We ran rev-vdW-DF2 on the reaction H2* → 2 H* on Ru(0001) precovered with 1.3 (Cp) per nm² (1.59 nm² cell) and found that its H-H distance in the transition state (breaking bond) is 1.13 Å, its magnitude of the transition state's imaginary frequency (rigid slab) is 696 cm-1 and its net Bader charge on the adsorbate in the transition state is -0.14 e.

When the elementary step H2* → 2H* on Rh(111) in the presence of 9.9 CO* per nm² (simulation cell of 1.01 nm² in the surface plane) is calculated with rev-vdW-DF2, the H-H distance in the transition state (breaking bond) is 1.14 Å, the magnitude of the transition state's imaginary frequency (rigid slab) is 741 cm-1, the net Bader charge on the adsorbate in the transition state is 0.04 e and the zero-point correction to the forward barrier is -0.08 eV.

When the elementary step H2* → 2H* on Mo(110) in the presence of 2.7 N(CH3)2* per nm² (simulation cell of 1.12 nm² in the surface plane) is calculated with rev-vdW-DF2, the H-H distance in the transition state (breaking bond) is 0.95 Å, the magnitude of the transition state's imaginary frequency (rigid slab) is 68 cm-1 and the net Bader charge on the adsorbate in the transition state is -0.27 e.

When the reaction H2* → 2 H* on Al-terminated RuAl(100) precovered with 14.9 F per nm² (simulation cell of 1.07 nm² in the surface plane) is calculated with rev-vdW-DF2 (remark: the surface itself rearranges), the H-H distance in the transition state (breaking bond) is 1.14 Å, the magnitude of the transition state's imaginary frequency (rigid slab) is 1018 cm-1, the net Bader charge on the adsorbate in the transition state is -0.53 e and the zero-point correction to the forward barrier is 0.00 eV.

When the reaction H2* → 2 H* on Ni-terminated δ-Ni2Si(100) (axes b < a < c) is calculated with rev-vdW-DF2, the H-H distance in the transition state (breaking bond) is 1.59 Å, the magnitude of the transition state's imaginary frequency (rigid slab) is 624 cm-1, the net Bader charge on the adsorbate in the transition state is -0.21 e and the zero-point correction to the forward barrier is -0.10 eV.

When the reaction H2* + Cl* → HCl* + H* on Si-terminated C54-TiSi2(111) is calculated with rev-vdW-DF2 (remark: DFT didn't follow the whole path), the H-H distance in the transition state (breaking bond) is 1.08 Å, the H-Cl distance in the transition state (forming bond) is 1.52 Å, the magnitude of the transition state's imaginary frequency (rigid slab) is 591 cm-1, the net Bader charge on the adsorbate in the transition state is -0.56 e and the zero-point correction to the forward barrier is -0.02 eV.

When the Langmuir–Hinshelwood step H2* + F* → HF* + H* on Si-terminated Mo3Si(110) is calculated with rev-vdW-DF2, the H-H distance in the transition state (breaking bond) is 1.05 Å, the H-F distance in the transition state (forming bond) is 1.21 Å, the magnitude of the transition state's imaginary frequency (rigid slab) is 867 cm-1, the net Bader charge on the adsorbate in the transition state is -0.60 e and the zero-point correction to the forward barrier is -0.07 eV.

We ran rev-vdW-DF2 on the reaction H2* + Br* → HBr* + H* on Si-terminated TiSi(210) (axes b < c < a) and found that its H-H distance in the transition state (breaking bond) is 1.64 Å, its H-Br distance in the transition state (forming bond) is 1.48 Å, its magnitude of the transition state's imaginary frequency (rigid slab) is 191 cm-1, its net Bader charge on the adsorbate in the transition state is -0.52 e and its zero-point correction to the forward barrier is -0.11 eV.

When the reaction H2* → 2 H* on Sc/Si-terminated ScSi(010) (axes c < a < b) is calculated with rev-vdW-DF2 (remark: the program warned about an electronic state), the H-H distance in the transition state (breaking bond) is 1.36 Å, the magnitude of the transition state's imaginary frequency (rigid slab) is 952 cm-1, the net Bader charge on the adsorbate in the transition state is -0.79 e and the zero-point correction to the forward barrier is -0.13 eV.

We ran rev-vdW-DF2 on the reaction of adsorbed H2 with adsorbed I to give adsorbed HI and adsorbed H on the (111) surface of Al3Sc terminated by both Al and Sc (remark: a lower path, on which other bonds change too, may exist) and found that its H-H distance in the transition state (breaking bond) is 1.43 Å, its H-I distance in the transition state (forming bond) is 1.75 Å, its magnitude of the transition state's imaginary frequency (rigid slab) is 490 cm-1, its net Bader charge on the adsorbate in the transition state is -0.80 e and its zero-point correction to the forward barrier is -0.13 eV.